First-principles data

Task: estimate the GGA-PBE result for In2GaSbAs2 (space group #156).
Answer: unit-cell parameter a 4.378 Å and lattice parameter c 10.71 Å

Q: What does GGA-PBEsol give for WGeSi (100) (space group #107) (4.9 Å thin film)?
A: The work function is 4.86 eV.

Task: estimate the GGA-PBE result for the (001) surface plane of nickel sulfide NiS (space group #225) (4.7 Å thin film).
Answer: work function 4.98 eV

Q: What does DFT-LDA give for FeCoC2O6 (space group #148) (remark: doubtful)?
A: The near-Fermi-level density of states (DOS, window half-width ≈ 0.4 eV) is 0.712 states/eV per atom and the electron spin polarization in an energy window around EF is -87.55 %.

Q: What does revPBE give for intermetallic PdNi2 (11-20) (space group #164) (6.6 Å thin film) (remark: doubtful: it includes the strain energy of another functional's geometry)?
A: The surface formation energy is 1.57 J/m^2.

Task: estimate the GGA-PBEsol result for the (110) surface plane of manganese cobalt aluminum silicide MnCoAlSi (space group #216) (7.9 Å thin film) (remark: doubtful).
Answer: work function 4.86 eV

Task: estimate the GGA-PBEsol result for nitrogen replacing oxygen (3-fold site) in alpha-MnSO4 (doped with 4.17% nitrogen).
Answer: calculated widest band gap in the vicinity of the Fermi level 0.719 eV and calculated energy separation between the highest filled and lowest empty states 0.161 eV

Q: What does GGA-PBEsol give for V substituting for Ti in SrTiO3 (space group Pm) (1 in 6)?
A: The calculated widest band gap in the vicinity of the Fermi level is 1.403 eV and the calculated energy separation between the highest filled and lowest empty states is 0.000 eV.
Measurements on undoped SrTiO3 (Pm-3m) find a band gap of 3.2 eV (298 K).

Task: estimate the r²SCAN result for intermetallic AuCuSn2 (11-20) (space group #149) (7.3 Å thin film).
Answer: surface formation energy 0.76 J/m^2

Task: estimate the GGA-PBEsol result for a (110) surface slab of intermetallic YAuPb (~10 Å thick, outermost Au replaced by Ir).
Answer: calculated band-gap energy 0.00 eV

Q: What does PET-OMAD-S (machine-learned potential) give for ordered Mg0.5Zn0.5Se (11-20) (space group #156) (8.2 Å thin film)?
A: The surface formation energy is 0.37 J/m^2.

Task: estimate the DFT-LDA result for rutile SnO2 (110) (10.1 Å thin film).
Answer: EA 6.84 eV
When SnO2 (P42/mnm) is measured, the electron affinity is 4.8 eV.

Q: What does r²SCAN give for a neutral zinc vacancy in zinc sulfide ZnS (space group #119) (biaxially strained by -1.2% in the (001) plane, supercell of 32 atoms, sulfur-rich) (remark: doubtful: it includes the strain energy of another functional's geometry)?
A: The defect formation energy is 2.73 eV.

Q: What does r²SCAN give for a neutral selenium vacancy (next to 3 Sb) in a sheet of InSbSe3 (35 atoms per supercell) (remark: doubtful)?
A: The IP is 5.85 eV.

Task: estimate the r²SCAN result for a neutral copper vacancy (4-fold site) in strontium copper antimonide SrCu2Sb2 (space group #129) (30-atom host supercell, chemical potentials taken from the elemental phases) (remark: doubtful: it includes the strain energy of another functional's geometry).
Answer: defect formation energy 0.19 eV

Q: What does PBEsol+D3(BJ) give for a neutral silicon-on-tin antisite defect in ordered Sn0.5Si0.5SSe (space group #5) (+3% biaxial strain in the (001) plane ({110} in the parent tetragonal cell), 30-atom supercell, referenced to the pure elements) (remark: doubtful: it includes the strain energy of another functional's geometry)?
A: The defect formation energy is -0.26 eV.

Task: estimate the SCAN result for the (100) surface of YAl3N4 (space group C2/m) (19.8 Å film) (remark: doubtful: it includes the strain energy of another functional's geometry).
Answer: surface formation energy 2.11 J/m^2

Q: What does BLYP give for the (001) surface plane of lithium platinum boride Li2Pt3B (space group #212) (8.4 Å thin film)?
A: The work function is 3.97 eV.

Task: estimate the HSE result for Cd5HgS3Te3 (space group #6).
Answer: calculated band-gap energy 0.89 eV

Q: What does GGA-PBE give for the (001) surface plane of hafnium zirconium nitride HfZr2N3 (space group #139) (20.6 Å thin film)?
A: The work function is 2.14 eV.

Q: What does GGA-PBE give for niobium replacing tungsten in C11b WSi2 (+2% (001) epitaxial strain, dopant fraction 1/9) (remark: doubtful: it includes the strain energy of another functional's geometry)?
A: The ΔE_sub is -0.54 eV.

Q: What does vdW-DF give for cubic CdTe (110) (9.1 Å thin film) (remark: doubtful: it includes the strain energy of another functional's geometry)?
A: The surface formation energy is 0.27 J/m^2.

Task: estimate the DFT-LDA result for rutile-type SiO2 (110) (6.0 Å thin film).
Answer: EA 4.40 eV
When SiO2 (amorphous) is measured, the electron affinity is 0.9 eV (298 K).

Task: estimate the PET-MAD-S 1.6 (machine-learned potential) result for vanadium replacing molybdenum in rhenium molybdenum oxide ReMoO6 (space group #99) (substitution level 1/4).
Answer: ΔE_sub -0.75 eV

Q: What does PET-OMat-S (machine-learned potential) give for neutral hydrogen at an interstitial site in Hf2ZrS5Te (space group #156) (36-atom host supercell, chemical potentials taken from the elemental phases) (remark: doubtful: it includes the strain energy of another functional's geometry)?
A: The defect formation energy is 0.61 eV.

Task: estimate the DFT-LDA result for the (10-10) surface plane of rubidium carbide RbC8 (space group #191) (17.1 Å thin film).
Answer: average nearest-neighbor distance 1.588 Å, slab thickness d between the centres of the outermost atoms 17.83 Å and shortest nearest-neighbor distance 1.417 Å

Q: What does GGA-PBE give for cubic SrSnO3 (space group Pm-3m)?
A: The Voigt–Reuss–Hill shear modulus is 87.98 GPa, the isotropic Young's modulus in the Voigt–Reuss–Hill (VRH) scheme is 218.9 GPa, the elastic constant C11 is 276.7 GPa, the elastic constant C12 is 75.63 GPa, the elastic constant C44 is 80.47 GPa and the Hill-averaged Poisson ratio is 0.244.

Q: What does GGA-PBE give for a neutral arsenic vacancy (site 2 of 3) in ordered InP0.25As0.75 (space group #160) (32 atoms per supercell)?
A: The mean outward displacement of first-shell atoms from the defect site is -0.162 Å and the displacement d_max of the most displaced host atom is 0.476 Å.

Task: estimate the GGA-PBE result for intermetallic LaGd3Pt4Bi4 (space group #215).
Answer: ω_max(Γ) of the simulation cell 145.2 cm-1, largest local magnetic moment (spin contribution) 6.953 μB and energy relative to the composition-weighted average of GdPtBi and LaPtBi in their F-43m forms 4.977 meV/atom

Task: estimate the GGA-PBEsol result for the (100) surface of Mn2SiGe (space group P21) (4.6 Å film).
Answer: near-Fermi-level density of states (DOS, window half-width ≈ 0.2 eV) 0.663 states/eV per atom, electron spin polarization in an energy window around EF -8.09 % and largest local magnetic moment (spin contribution) 2.701 μB

Q: What does GGA-PBEsol give for intermetallic FeCoNi (100) (space group #107) (3.7 Å thin film)?
A: The work function is 4.43 eV.

Q: What does GGA-PBE give for germanium replacing silicon in titanium silicide TiSi (space group #65) (12.5% Ge doping, +1.2% biaxial strain in the (100) plane)?
A: The near-Fermi-level density of states (DOS, window half-width ≈ 0.4 eV) is 0.592 states/eV per atom.